[DFT-r2SCAN] HgCdSi2As4 (I-4): volume = 24.0 Å3/atom
[DFT-r2SCAN] K4TeAt2 (I4/mmm, no. 139): dn_avg/dP = 37.42 10⁻³ per GPa, max. stress optical coefficient (SOC) = 15.32 per TPa, maximum acousto-optic figure of merit M_2 for longitudinal waves = 31.56 10⁻¹⁵ s³/kg, highest value of the Brillouin figure n⁷p²/(ρv) = 217.2 10⁻⁹ m² s/kg
[DFT-r2SCAN] KCaAg8Au2 (Pmmm, no. 47): electrical resistivity of a square nanowire 8 nm wide at 300 K (r2SCAN) = 13.8 uOhm cm
[DFT-r2SCAN] Ba7Sr2Al6O18 (Pnnm, no. 58): K_0 = 95 GPa